Relaxed structures from a DFT study of these cases, among others:
- a bilayer of GaSe-type GaInS2 (S-In-Ga-S from the bottom) on GaSe in AbbA BccB stacking; sites lettered from the bottom, anions in capitals, strained to a common lattice
- a bilayer of GaSe-type GaInS2 (S-In-Ga-S from the bottom) on GaSe in AbbA CaaC stacking; sites lettered from the bottom, anions in capitals, strained to a common lattice
- a bilayer of GaSe-type GaInS2 (S-In-Ga-S from the bottom) on GaSe midway between AbbA BccB and AbbA CaaC stacking; sites lettered from the bottom, anions in capitals, strained to a common lattice
- a bilayer of GaSe-type GaInS2 (S-In-Ga-S from the bottom) on GaSe in AbbA AbbA stacking; sites lettered from the bottom, anions in capitals, strained to a common lattice
- a bilayer of GaSe-type GaInS2 (S-In-Ga-S from the bottom) on GaSe sliding from AbbA BccB to AbbA CaaC stacking; sites lettered from the bottom, anions in capitals, strained to a common lattice
- a bilayer of GaSe-type GaInS2 (S-In-Ga-S from the bottom) on GaSe with its upper layer shifted 1/6 of the cell's long diagonal from AbbA AbbA stacking; sites lettered from the bottom, anions in capitals, strained to a common lattice
- a bilayer of GaSe-type GaInS2 (S-In-Ga-S from the bottom) on GaSe with its upper layer shifted 5/12 of the cell's long diagonal from AbbA AbbA stacking; sites lettered from the bottom, anions in capitals, strained to a common lattice
- a bilayer of GaSe-type GaInS2 (S-In-Ga-S from the bottom) on GaSe with its upper layer shifted 7/12 of the cell's long diagonal from AbbA AbbA stacking; sites lettered from the bottom, anions in capitals, strained to a common lattice

They can include metastable forms, forms that only their symmetry keeps from distorting, and reference structures, such as a clean host or a free molecule. Many lattices were held, and may come from another functional.

A free-standing sheet (3 Ga, 1 In, 2 S and 2 Se atoms), relaxed in r2SCAN+rVV10:
8
Lattice="3.2308 -1.8653 0 3.2308 1.8653 0 0 0 27" pbc="T T F"
Se 0 0 6.748
Ga 2.154 0 7.92
Ga 2.154 0 10.351
Se 0 0 11.524
S 0 0 15.365
In 2.154 0 16.619
Ga 2.154 0 19.239
S 0 0 20.252

A free-standing sheet (3 Ga, 1 In, 2 S and 2 Se atoms), relaxed in r2SCAN+rVV10 with the layers' lateral shift held:
8
Lattice="3.2308 -1.8653 0 3.2308 1.8653 0 0 0 27" pbc="T T F"
Se 0.01 0 6.888
Ga 2.164 0 8.06
Ga 2.146 0 10.491
Se 6.449 0 11.664
S 1.091 0 15.226
In 3.24 0 16.479
Ga 3.219 0 19.098
S 1.065 0 20.112

A free-standing sheet (3 Ga, 1 In, 2 S and 2 Se atoms), relaxed in r2SCAN+rVV10:
8
Lattice="3.2308 -1.8653 0 3.2308 1.8653 0 0 0 27" pbc="T T F"
Se 0 0 7.071
Ga 2.154 0 8.243
Ga 2.154 0 10.675
Se 0 0 11.846
S 2.154 0 15.043
In 4.308 0 16.295
Ga 4.308 0 18.915
S 2.154 0 19.928

A free-standing sheet (3 Ga, 1 In, 2 S and 2 Se atoms), relaxed in r2SCAN+rVV10 with the layers' lateral shift held:
8
Lattice="3.2308 -1.8653 0 3.2308 1.8653 0 0 0 27" pbc="T T F"
Se 6.457 0 7.04
Ga 2.149 0 8.212
Ga 2.158 0 10.643
Se 0.005 0 11.815
S 2.687 0 15.074
In 4.843 0 16.327
Ga 4.851 0 18.947
S 2.697 0 19.96

A free-standing sheet (3 Ga, 1 In, 2 S and 2 Se atoms), relaxed in r2SCAN+rVV10 with the layers' lateral shift held:
8
Lattice="3.2308 -1.8653 0 3.2308 1.8653 0 0 0 27" pbc="T T F"
Se 6.461 0 7.018
Ga 2.153 0 8.19
Ga 2.156 0 10.622
Se 0 0 11.793
S 3.232 0 15.096
In 5.388 0 16.348
Ga 5.382 0 18.968
S 3.229 0 19.981

A free-standing sheet (3 Ga, 1 In, 2 S and 2 Se atoms), relaxed in r2SCAN+rVV10 with the layers' lateral shift held:
8
Lattice="3.2308 -1.8653 0 3.2308 1.8653 0 0 0 27" pbc="T T F"
Se 0.003 0 7.044
Ga 2.157 0 8.216
Ga 2.153 0 10.648
Se 6.457 0 11.819
S 3.777 0 15.07
In 5.93 0 16.322
Ga 5.916 0 18.942
S 3.762 0 19.955

A free-standing sheet (3 Ga, 1 In, 2 S and 2 Se atoms), relaxed in r2SCAN+rVV10:
8
Lattice="3.2308 -1.8653 0 3.2308 1.8653 0 0 0 27" pbc="T T F"
Se 0 0 7.077
Ga 2.154 0 8.249
Ga 2.154 0 10.68
Se 0 0 11.851
S 4.308 0 15.038
In 0 0 16.29
Ga 0 0 18.91
S 4.308 0 19.923

A free-standing sheet (3 Ga, 1 In, 2 S and 2 Se atoms), relaxed in r2SCAN+rVV10 with the layers' lateral shift held:
8
Lattice="3.2308 -1.8653 0 3.2308 1.8653 0 0 0 27" pbc="T T F"
Se 6.452 0 6.89
Ga 2.145 0 8.062
Ga 2.161 0 10.493
Se 0.012 0 11.665
S 5.365 0 15.224
In 1.06 0 16.477
Ga 1.096 0 19.097
S 5.403 0 20.11

A free-standing sheet (3 Ga, 1 In, 2 S and 2 Se atoms), relaxed in rev-vdW-DF2:
8
Lattice="3.2551 -1.8793 0 3.2551 1.8793 0 0 0 27" pbc="T T F"
Se 0 0 6.741
Ga 2.17 0 7.934
Ga 2.17 0 10.384
Se 0 0 11.579
S 0 0 15.327
In 2.17 0 16.595
Ga 2.17 0 19.23
S 0 0 20.259

A free-standing sheet (3 Ga, 1 In, 2 S and 2 Se atoms), relaxed in rev-vdW-DF2 with the layers' lateral shift held:
8
Lattice="3.2551 -1.8793 0 3.2551 1.8793 0 0 0 27" pbc="T T F"
Se 0.013 0 6.874
Ga 2.183 0 8.067
Ga 2.159 0 10.517
Se 6.495 0 11.712
S 1.101 0 15.194
In 3.267 0 16.462
Ga 3.241 0 19.098
S 1.071 0 20.127

A free-standing sheet (3 Ga, 1 In, 2 S and 2 Se atoms), relaxed in rev-vdW-DF2:
8
Lattice="3.2551 -1.8793 0 3.2551 1.8793 0 0 0 27" pbc="T T F"
Se 0 0 7.067
Ga 2.17 0 8.26
Ga 2.17 0 10.71
Se 0 0 11.904
S 2.17 0 15.002
In 4.34 0 16.269
Ga 4.34 0 18.905
S 2.17 0 19.933

A free-standing sheet (3 Ga, 1 In, 2 S and 2 Se atoms), relaxed in rev-vdW-DF2 with the layers' lateral shift held:
8
Lattice="3.2551 -1.8793 0 3.2551 1.8793 0 0 0 27" pbc="T T F"
Se 6.503 0 7.031
Ga 2.163 0 8.225
Ga 2.177 0 10.675
Se 0.008 0 11.869
S 2.706 0 15.037
In 4.88 0 16.305
Ga 4.887 0 18.94
S 2.717 0 19.969

A free-standing sheet (3 Ga, 1 In, 2 S and 2 Se atoms), relaxed in rev-vdW-DF2 with the layers' lateral shift held:
8
Lattice="3.2551 -1.8793 0 3.2551 1.8793 0 0 0 27" pbc="T T F"
Se 6.508 0 7.008
Ga 2.168 0 8.202
Ga 2.173 0 10.651
Se 0.001 0 11.846
S 3.258 0 15.06
In 5.43 0 16.328
Ga 5.421 0 18.964
S 3.251 0 19.992

A free-standing sheet (3 Ga, 1 In, 2 S and 2 Se atoms), relaxed in rev-vdW-DF2 with the layers' lateral shift held:
8
Lattice="3.2551 -1.8793 0 3.2551 1.8793 0 0 0 27" pbc="T T F"
Se 0.005 0 7.034
Ga 2.175 0 8.228
Ga 2.167 0 10.678
Se 6.503 0 11.871
S 3.808 0 15.034
In 5.978 0 16.302
Ga 5.957 0 18.938
S 3.788 0 19.966

A free-standing sheet (3 Ga, 1 In, 2 S and 2 Se atoms), relaxed in rev-vdW-DF2:
8
Lattice="3.2551 -1.8793 0 3.2551 1.8793 0 0 0 27" pbc="T T F"
Se 0 0 7.07
Ga 2.17 0 8.263
Ga 2.17 0 10.713
Se 0 0 11.905
S 4.34 0 14.999
In 0 0 16.267
Ga 0 0 18.903
S 4.34 0 19.931

A free-standing sheet (3 Ga, 1 In, 2 S and 2 Se atoms), relaxed in rev-vdW-DF2 with the layers' lateral shift held:
8
Lattice="3.2551 -1.8793 0 3.2551 1.8793 0 0 0 27" pbc="T T F"
Se 6.498 0 6.876
Ga 2.158 0 8.069
Ga 2.18 0 10.519
Se 0.014 0 11.714
S 5.406 0 15.192
In 1.07 0 16.46
Ga 1.102 0 19.096
S 5.442 0 20.124

A free-standing sheet (3 Ga, 1 In, 2 S and 2 Se atoms), relaxed in optB86b-vdW:
8
Lattice="3.2465 -1.8744 0 3.2465 1.8744 0 0 0 27" pbc="T T F"
Se 0 0 6.744
Ga 2.164 0 7.94
Ga 2.164 0 10.385
Se 0 0 11.583
S 0 0 15.322
In 2.164 0 16.595
Ga 2.164 0 19.225
S 0 0 20.257

A free-standing sheet (3 Ga, 1 In, 2 S and 2 Se atoms), relaxed in optB86b-vdW with the layers' lateral shift held:
8
Lattice="3.2465 -1.8744 0 3.2465 1.8744 0 0 0 27" pbc="T T F"
Se 0.014 0 6.876
Ga 2.178 0 8.073
Ga 2.153 0 10.518
Se 6.477 0 11.716
S 1.1 0 15.19
In 3.26 0 16.462
Ga 3.231 0 19.092
S 1.067 0 20.124

A free-standing sheet (3 Ga, 1 In, 2 S and 2 Se atoms), relaxed in optB86b-vdW:
8
Lattice="3.2465 -1.8744 0 3.2465 1.8744 0 0 0 27" pbc="T T F"
Se 0 0 7.064
Ga 2.164 0 8.26
Ga 2.164 0 10.705
Se 0 0 11.902
S 2.164 0 15.003
In 4.329 0 16.274
Ga 4.329 0 18.905
S 2.164 0 19.936

A free-standing sheet (3 Ga, 1 In, 2 S and 2 Se atoms), relaxed in optB86b-vdW with the layers' lateral shift held:
8
Lattice="3.2465 -1.8744 0 3.2465 1.8744 0 0 0 27" pbc="T T F"
Se 6.486 0 7.028
Ga 2.157 0 8.224
Ga 2.171 0 10.67
Se 0.007 0 11.867
S 2.699 0 15.038
In 4.867 0 16.31
Ga 4.875 0 18.941
S 2.71 0 19.972

A free-standing sheet (3 Ga, 1 In, 2 S and 2 Se atoms), relaxed in optB86b-vdW with the layers' lateral shift held:
8
Lattice="3.2465 -1.8744 0 3.2465 1.8744 0 0 0 27" pbc="T T F"
Se 6.491 0 7.007
Ga 2.162 0 8.203
Ga 2.168 0 10.649
Se 0.001 0 11.845
S 3.249 0 15.059
In 5.416 0 16.331
Ga 5.407 0 18.962
S 3.243 0 19.993

A free-standing sheet (3 Ga, 1 In, 2 S and 2 Se atoms), relaxed in optB86b-vdW with the layers' lateral shift held:
8
Lattice="3.2465 -1.8744 0 3.2465 1.8744 0 0 0 27" pbc="T T F"
Se 0.005 0 7.031
Ga 2.169 0 8.227
Ga 2.162 0 10.673
Se 6.486 0 11.869
S 3.798 0 15.035
In 5.962 0 16.308
Ga 5.942 0 18.938
S 3.778 0 19.969

A free-standing sheet (3 Ga, 1 In, 2 S and 2 Se atoms), relaxed in optB86b-vdW:
8
Lattice="3.2465 -1.8744 0 3.2465 1.8744 0 0 0 27" pbc="T T F"
Se 0 0 7.068
Ga 2.164 0 8.264
Ga 2.164 0 10.709
Se 0 0 11.904
S 4.329 0 14.999
In 0 0 16.271
Ga 0 0 18.902
S 4.329 0 19.933

A free-standing sheet (3 Ga, 1 In, 2 S and 2 Se atoms), relaxed in optB86b-vdW with the layers' lateral shift held:
8
Lattice="3.2465 -1.8744 0 3.2465 1.8744 0 0 0 27" pbc="T T F"
Se 6.48 0 6.88
Ga 2.152 0 8.076
Ga 2.174 0 10.521
Se 0.015 0 11.719
S 5.391 0 15.186
In 1.066 0 16.459
Ga 1.1 0 19.089
S 5.429 0 20.121

A free-standing sheet (3 Ga, 1 In, 2 S and 2 Se atoms), relaxed in LDA:
8
Lattice="3.1902 -1.8419 0 3.1902 1.8419 0 0 0 27" pbc="T T F"
Se 0 0 6.839
Ga 2.127 0 8.017
Ga 2.127 0 10.419
Se 0 0 11.599
S 0 0 15.302
In 2.127 0 16.562
Ga 2.127 0 19.145
S 0 0 20.161

A free-standing sheet (3 Ga, 1 In, 2 S and 2 Se atoms), relaxed in LDA with the layers' lateral shift held:
8
Lattice="3.1902 -1.8419 0 3.1902 1.8419 0 0 0 27" pbc="T T F"
Se 0.009 0 6.977
Ga 2.135 0 8.155
Ga 2.12 0 10.558
Se 6.371 0 11.738
S 1.074 0 15.163
In 3.198 0 16.423
Ga 3.181 0 19.006
S 1.054 0 20.023

A free-standing sheet (3 Ga, 1 In, 2 S and 2 Se atoms), relaxed in LDA:
8
Lattice="3.1902 -1.8419 0 3.1902 1.8419 0 0 0 27" pbc="T T F"
Se 0 0 7.199
Ga 2.127 0 8.377
Ga 2.127 0 10.78
Se 0 0 11.96
S 2.127 0 14.941
In 4.254 0 16.201
Ga 4.254 0 18.785
S 2.127 0 19.801

A free-standing sheet (3 Ga, 1 In, 2 S and 2 Se atoms), relaxed in LDA with the layers' lateral shift held:
8
Lattice="3.1902 -1.8419 0 3.1902 1.8419 0 0 0 27" pbc="T T F"
Se 6.374 0 7.16
Ga 2.12 0 8.337
Ga 2.133 0 10.74
Se 0.007 0 11.92
S 2.654 0 14.981
In 4.784 0 16.241
Ga 4.789 0 18.824
S 2.662 0 19.841

A free-standing sheet (3 Ga, 1 In, 2 S and 2 Se atoms), relaxed in LDA with the layers' lateral shift held:
8
Lattice="3.1902 -1.8419 0 3.1902 1.8419 0 0 0 27" pbc="T T F"
Se 6.378 0 7.133
Ga 2.125 0 8.311
Ga 2.13 0 10.714
Se 0.001 0 11.893
S 3.193 0 15.007
In 5.322 0 16.268
Ga 5.313 0 18.851
S 3.186 0 19.867

A free-standing sheet (3 Ga, 1 In, 2 S and 2 Se atoms), relaxed in LDA with the layers' lateral shift held:
8
Lattice="3.1902 -1.8419 0 3.1902 1.8419 0 0 0 27" pbc="T T F"
Se 0.004 0 7.163
Ga 2.13 0 8.341
Ga 2.125 0 10.744
Se 6.375 0 11.923
S 3.731 0 14.977
In 5.858 0 16.238
Ga 5.84 0 18.821
S 3.713 0 19.837

A free-standing sheet (3 Ga, 1 In, 2 S and 2 Se atoms), relaxed in LDA:
8
Lattice="3.1902 -1.8419 0 3.1902 1.8419 0 0 0 27" pbc="T T F"
Se 0 0 7.206
Ga 2.127 0 8.384
Ga 2.127 0 10.787
Se 0 0 11.965
S 4.254 0 14.934
In 0 0 16.195
Ga 0 0 18.778
S 4.254 0 19.794

A free-standing sheet (3 Ga, 1 In, 2 S and 2 Se atoms), relaxed in LDA with the layers' lateral shift held:
8
Lattice="3.1902 -1.8419 0 3.1902 1.8419 0 0 0 27" pbc="T T F"
Se 6.373 0 6.98
Ga 2.119 0 8.157
Ga 2.133 0 10.561
Se 0.009 0 11.74
S 5.304 0 15.161
In 1.053 0 16.421
Ga 1.075 0 19.004
S 5.329 0 20.02

A free-standing sheet (3 Ga, 1 In, 2 S and 2 Se atoms), relaxed in r2SCAN+rVV10 with the layers' lateral shift held:
8
Lattice="3.2308 -1.8653 0 3.2308 1.8653 0 0 0 27" pbc="T T F"
Se 3.23 1.854 6.965
Ga 2.153 -0.011 8.137
Ga 2.156 0.009 10.569
Se 3.231 -1.851 11.741
S 3.234 0.45 15.149
In 5.389 0.454 16.402
Ga 5.38 0.481 19.022
S 3.227 0.481 20.035
